Simulation summary

r2SCAN+U run on Ni2MnFeH2Te2O12 (space group P21) finished: theoretical direct gap Eg^dir = 1.25 eV
hybrid DFT (HSE06) run on SrLaCrTcO6 (space group P21) finished: theoretical direct gap Eg^dir = 2.88 eV, calculated density = 6.55 g/cm³
DFT (r2SCAN) run on Zr2GeN4 (space group Cmce) finished: theoretical direct gap Eg^dir = 2.08 eV
hybrid DFT (HSE06) run on Sr2PbTe3 (space group Immm) finished: theoretical direct gap Eg^dir = 2.20 eV
hybrid DFT (HSE06) run on Cs4NaPbNS3 (space group P-1) finished: theoretical direct gap Eg^dir = 1.35 eV, calculated density = 3.96 g/cm³
hybrid DFT (HSE06) run on BaPdAl2O5 (space group C2) finished: theoretical direct gap Eg^dir = 2.31 eV, calculated density = 4.80 g/cm³
hybrid DFT (HSE06) run on K2ZnSi (space group Cmcm) finished: theoretical direct gap Eg^dir = 1.07 eV
hybrid DFT (HSE06) run on MgPt3O4 (space group Cmmm) finished: theoretical direct gap Eg^dir = 1.07 eV
hybrid DFT (HSE06) run on Ag2MnCl5 (space group P1) finished: theoretical direct gap Eg^dir = 1.84 eV, calculated density = 3.24 g/cm³, formation energy ΔEcp relative to the most competing phases = 25 meV/atom
hybrid DFT (HSE06) run on MnCr2S4 (space group C2/m) finished: theoretical direct gap Eg^dir = 1.94 eV
hybrid DFT (HSE06) run on AgCu2AsS4 (space group I-42m) finished: theoretical direct gap Eg^dir = 1.20 eV
hybrid DFT (HSE06) run on CuTe2Cl (space group Cmce) finished: theoretical direct gap Eg^dir = 1.46 eV, theoretical fundamental gap including spin–orbit effects = 1.37 eV [experiment: CuTe2Cl (P21/c): optical gap 1.2 eV (single crystal, 298 K, spectral reflectance)]
hybrid DFT (HSE06) run on BaSO4 (space group P42/mcm) finished: theoretical direct gap Eg^dir = 6.38 eV, theoretical fundamental gap including spin–orbit effects = 6.14 eV
hybrid DFT (HSE06) run on MgSnP2 (space group Pbam) finished: theoretical direct gap Eg^dir = 1.40 eV, theoretical fundamental gap including spin–orbit effects = 1.39 eV
r2SCAN+rVV10 run on YAg3PdO4 (space group Pnma) finished: theoretical direct gap Eg^dir = 1.47 eV
r2SCAN+rVV10 run on Ca2ZrO3 (space group P63/mmc) finished: theoretical direct gap Eg^dir = 0.95 eV
hybrid DFT (HSE06) run on FeAsTe (space group P21/c) finished: theoretical direct gap Eg^dir = 1.62 eV
hybrid DFT (HSE06) run on MgHg3Te4 (space group P-43m) finished: theoretical direct gap Eg^dir = 0.77 eV, theoretical fundamental gap including spin–orbit effects = 0.47 eV
DFT (r2SCAN) run on CaLa2ZrSe6 (space group Pnnm) finished: theoretical direct gap Eg^dir = 0.37 eV
hybrid DFT (HSE06) run on chalcopyrite LiInSe2 (space group I-42d) finished: theoretical direct gap Eg^dir = 2.59 eV, calculated density = 4.41 g/cm³, formation energy ΔEcp relative to the most competing phases = -83 meV/atom [experiment: LiInSe2 (orthorhombic, Pna21): band gap 2.86 eV (direct), density 4.47 g/cm³]
hybrid DFT (HSE06) run on Fe2GeO5 (space group Pbam) finished: theoretical direct gap Eg^dir = 3.74 eV, calculated density = 4.41 g/cm³, formation energy ΔEcp relative to the most competing phases = 36 meV/atom
DFT (r2SCAN) run on MgNb2O4 (space group P-31m) finished: theoretical direct gap Eg^dir = 1.76 eV
DFT (r2SCAN) run on La2FeTiAsN3 (space group P4/nmm) finished: theoretical direct gap Eg^dir = 0.51 eV, theoretical fundamental gap including spin–orbit effects = 0.39 eV
hybrid DFT (HSE06) run on CaMg2As2 (space group P-3m1) finished: theoretical direct gap Eg^dir = 2.39 eV, calculated density = 3.39 g/cm³ [experiment: density 3.4 g/cm³ (Al2CaSi2 type, X-ray density)]
hybrid DFT (HSE06) run on ZrF2 (space group P63/mmc) finished: theoretical direct gap Eg^dir = 2.99 eV
r2SCAN+rVV10 run on Sc2GeS5 (space group Cmmm) finished: theoretical direct gap Eg^dir = 1.51 eV
hybrid DFT (HSE06) run on HfTcO4 (space group P2/c) finished: theoretical direct gap Eg^dir = 3.29 eV
r2SCAN+rVV10 run on CrP2N5 (space group P-1) finished: theoretical direct gap Eg^dir = 0.86 eV
hybrid DFT (HSE06) run on Nd2ZrVO6 (space group P21/c) (remark: 4f levels left out) finished: theoretical direct gap Eg^dir = 2.38 eV
r2SCAN+rVV10 run on Y2Cu2MgS5 (space group P21/c) finished: theoretical direct gap Eg^dir = 1.56 eV
DFT (r2SCAN) run on AlTiTaN4 (space group P21/c) finished: theoretical direct gap Eg^dir = 1.50 eV
hybrid DFT (HSE06) run on NaScGaZr2N5 (space group R3m) finished: theoretical direct gap Eg^dir = 2.54 eV, theoretical fundamental gap including spin–orbit effects = 1.99 eV